Computed values

ruthenium aluminide (Pm-3m, No. 221), complex of O at an interstitial site and a Ru monovacancy, in a hole beside the vacant site / RPBE (remark: not checked against measurements; a lower pair with a displaced host atom isn't counted) / formation energy above that of the most favorable O site, at the Ru-rich extreme where the formation energy of a native defect falls to zero 0.99 eV / formation energy above that of the most favorable O site, at the Al-rich extreme where the formation energy of a native defect falls to zero 0.00 eV / formation energy above that of the most favorable O site, for chemical potentials at the middle of their allowed range 0.47 eV
nickel monosilicide (Pnma, No. 62), self-supporting film (orientation (010), thickness 0.67 nm), 4 layers of atoms, upper face decorated with ordered chlorine adatoms (3.5 nm⁻²), J ∥ [100], T = 300 K / PBEsol on rescaled r2SCAN geometries (remark: not checked against measurements) / ballistic conductance normalised to width 4.31 G₀/nm / area-normalized ballistic conductance 0.501 ×10¹⁵ S/m² / ballistic conductance per area normalized to the bulk value 0.767 / conductivity relative to bulk at the same constant relaxation time 0.477 / ballistic conductance normalized to the clean-film value in the same crystallographic direction 0.728